DFT results

N replacing O (N$_\text{O}$) in ScY$_{3}$O$_{6}$ in Cmc2$_{1}$ (site at 0 0.48 0.83, multiplicity 4, Wyckoff letter a) was studied in r2SCAN with HSE06 band edges, where its (0/−) thermodynamic transition level above the valence band edge equals 2.10 eV and its (0/−) thermodynamic transition level below the conduction band edge equals 3.30 eV. Within r2SCAN with HSE06 band edges, a Zn vacancy (V$_\text{Zn}$) in zinc antimonate (ZnSb$_{2}$O$_{6}$) in P4$_{2}$/mnm (remark: further charges may be stable) is found to have a zero-phonon line (ZPL) for electron capture at q = -1 of 1.52 eV, a relaxation energy for electron capture in charge state -1 of 1.08 eV, a mean energy of the phonons coupled to electron capture by a center of charge -1 of 54 meV, a lower bound to the Huang-Rhys S factor for electron capture at a centre in charge state -1 of 19.9 and a classical barrier height E$_{b}$ for radiationless electron capture at defect charge -1 of 0.05 eV. Within r2SCAN+rVV10, GaCuBa$_{2}$ in R3m is found to have a calculated monolayer band gap of 0.00 eV. Within DFT (r2SCAN), Al migration by the interstitial mechanism in BN (hexagonal, charge +1) (remark: this method missed its lab check) is found to have a migration energy barrier E$_{m}$ within the (0 0 1) plane of 0.17 eV. Within DFT (r2SCAN), the (001) surface of Sc8C2N3 in C2/m (ending in half a plane of N over 3 Sc) is found to have a surface formation energy of 1.8 J/m2. Within hybrid DFT (HSE06), Nb on Hf's site next to a vacancy of Hf in monoclinic HfO2 in P21/c (remark: the host may rearrange around Nb_Hf–v_Hf(+1); Nb_Hf–v_Hf can rearrange into a lower defect) is found to have a spin magnetic moment in the +1 charge state of 0 Bohr magnetons. The (10$\bar{1}$) face of H-lanthanum borate (outermost layer 2 O, subsurface B) was studied in DFT (r2SCAN), where its mean tensile surface stress (τ$_{11}$ + τ$_{22}$)/2 equals 0.2 N/m. A Ca vacancy (V$_\text{Ca}$) in Mg$_{3}$CaGeN$_{4}$ in Cm was studied in r2SCAN with HSE06 band edges, where its number of unpaired electrons per defect of charge -1 equals 1 and its number of unpaired electrons per defect of charge -2 equals 0.00. Within r2SCAN+rVV10, triarsenic acid (H$_{5}$As$_{3}$O$_{10}$) in P$\bar{1}$ is found to have a calculated monolayer band gap of 4.50 eV. The (0001) face of chromium dinitride (CrN$_{2}$) in P6$_{3}$/mmc (outermost layer N, subsurface Cr) was studied in DFT (r2SCAN), where its work function Φ equals 6.9 eV. Within DFT (r2SCAN), the (110) surface of Gd2Cu2In in P4/mbm (ending in half a plane of In over Gd) is found to have a perpendicular relaxation of the outermost indium atoms away from the slab's central plane of -0.22 Å. Within r2SCAN with HSE06 band edges, Li replacing Sr (Li$_\text{Sr}$) in ScCuSrS$_{3}$ in Cmcm (growth conditions most conducive to defect formation) is found to have a defect formation energy at mid-gap of 0.13 eV.